Computed values

1. Sr(OH)<sub>2</sub>·H<sub>2</sub>O (Pmc2<sub>1</sub>, No. 26): r²SCAN+rVV10 2p-projected electron count per O site in the occupied bands 5.1, mean energy of the filled oxygen 2p states measured from the valence band edge -2.07 eV, 1s-projected electron count per H site in the occupied bands 0.3, mean energy of the filled hydrogen 1s states measured from the valence band edge -5.35 eV
2. CaNiSi<sub>4</sub>O<sub>10</sub> (P2, No. 3): r²SCAN+U mean Bader effective charge Q<sub>B</sub> of Ca 1.66 e, mean Bader effective charge Q<sub>B</sub> of Ni 1.37 e, mean Bader effective charge Q<sub>B</sub> of Si 3.35 e, mean Bader effective charge Q<sub>B</sub> of O -1.64 e
3. CaPdGa<sub>6</sub> (P4/mmm, No. 123): DFT (r2SCAN) unscreened plasma energy of the conduction electrons 6.02 eV, smallest eigenvalue of the unscreened plasma frequency tensor 4.25 eV, ħω of the lowest plasmon 13.99 eV, −ε<sub>1</sub>/ε<sub>2</sub> at 633 nm 0.15, solar energy absorption of an opaque layer 34 %, fraction of daylight transmitted by a 10-nm-thick film 19 %
4. Y<sub>2</sub>Sc<sub>2</sub>Sn<sub>2</sub>O (I4/mmm, No. 139): DFT (r2SCAN) unscreened plasma energy of the conduction electrons 2.31 eV, smallest eigenvalue of the unscreened plasma frequency tensor 2.11 eV, ħω of the lowest plasmon 13.92 eV, solar energy absorption of an opaque layer 55 %, fraction of daylight transmitted by a 10-nm-thick film 29 %, bandwidth of hyperbolic dispersion 0.00 eV
5. C<sub>8</sub>H<sub>20</sub>N<sub>2</sub>O<sub>10</sub> (P2<sub>1</sub>/c, No. 14): r²SCAN+rVV10 shifted to the HSE06 gap direct absorption edge (α = 1 μm⁻¹) 5.61 eV, calculated optical absorption onset relative to E<sub>g</sub> 0.03 eV, direct absorption edge (α = 10 μm⁻¹) 6.88 eV, α<sub>direct</sub> at λ = 589 nm 0.00 per μm, limiting efficiency of a 0.5-micrometre-thick solar cell based on the direct absorption spectrum 0.0 %
6. Lu<sub>5</sub>Ga<sub>3</sub>O (I4/mcm, No. 140): DFT (r2SCAN) E<sub>form</sub> -1.23 eV per atom
7. V<sub>2</sub>CrIrN (P4/mmm, No. 123): DFT (r2SCAN) total magnetic moment per atom 0.04 μB per atom
8. ZnCo(PO<sub>4</sub>)(OH) (P-1, No. 2): r²SCAN+U electron effective mass m<sub>n</sub>* (density of states) 7.5 mₑ, effective density of states for electrons at room temperature 5.2e+20 per cm³, spacing of the two lowest conduction bands in the spin channel of the CBM 0.04 eV, hole mass 9.6 mₑ, effective hole mass for density of states calculations 12 mₑ, 300 K effective density of valence-band states N<sub>V</sub> 1e+21 per cm³